DFT results

compound; symmetry; system; functional; remark; surface energy [J m⁻²]
Ti₂PdSi₂(100) surface; P4/mbm; thickness t = 6.2 Å; optB86b-vdW; doubtful: it includes the strain energy of another functional's geometry; 2.3
LaPdSi(112̄0) surface; P6₃/mmc; thickness t = 8.4 Å; r2SCAN+rVV10+SOC; -; 1.6
MgY₃Pd₂CuAl₂(110) surface; Amm2; thickness t = 7.5 Å; DFT-HSE06; doubtful: it includes the strain energy of another functional's geometry; 1.4
HfZr₂CN₂(100) surface; I4/mmm; thickness t = 9.7 Å; DFT (LDA); doubtful: it includes the strain energy of another functional's geometry; 3.5
Ni₃C(112̄0) surface; P6₃22; thickness t = 4.5 Å; HISS; doubtful: it includes the strain energy of another functional's geometry; 2.4
Hf₅Fe₄Cu(101) surface; P4/mmm; thickness t = 9.1 Å; DFT-r2SCAN; doubtful: the cells may be in different spin or electronic states, so their differences needn't come from the stated change; 2.8
YAuAgIn(110) surface; F4̄3m; thickness t = 7.3 Å; TM; doubtful: it includes the strain energy of another functional's geometry; 1.3
Ga5NP3As; R3m; (11-20) surface, 5.6 Å film; DFT (LDA); doubtful: it includes the strain energy of another functional's geometry; 0.9
CaMg3; P63/mmc; (10-10) surface, 11.7 Å film; DFT-r2SCAN; -; 0.6
Pd₆Sn₂Si(101̄0) surface; P6̄2m; thickness t = 18.0 Å; vdW-DF-cx; doubtful: it includes the strain energy of another functional's geometry; 1.6
TaIrO4; C2/m; (001) surface, 12.7 Å film; DFT-r2SCAN; -; 1.3
pyrite-type PtO₂(110) surface; -; thickness t = 10.4 Å; MACE-MPA-0 (machine-learned potential); -; 1.4
Pb₅SnS₆(010) surface; C2/m; thickness t = 18.7 Å; DFT-PBEsol; -; 0.4
HfSiC₂(010) surface; Pmc2₁; thickness t = 12.4 Å; revTPSS; doubtful: it includes the strain energy of another functional's geometry; 2.1
Co₂Ag₃Cu(112̄0) surface; P3m1; thickness t = 6.7 Å; DFT-r2SCAN; -; 1.1
imiterite (Ag₂HgS₂); P2₁/c; (010) slab, thickness t = 7.9 Å; PET-MAD-S 1.6+D3(BJ) (machine-learned potential); -; 0.6